First-principles data

| crystal | symmetry | functional | remark | elastic tensor component C11 [GPa] | elastic tensor component C12 [GPa] | elastic tensor component C13 [GPa] | elastic tensor component C33 [GPa] | elastic tensor component C44 [GPa] |
|---|---|---|---|---|---|---|---|---|
| hexagonal CdGa2SiO6 | #187 | SevenNet-l3i5 (machine-learned potential) | - | 107.7 | 253.2 | 29.98 | 20.55 | 17.06 |
| BaCdF4 | P4/mmm | DFT-PBE | doubtful: the cell is unstable against strain in DFT | 100.4 | 55.05 | 47.65 | 131.4 | -35.60 |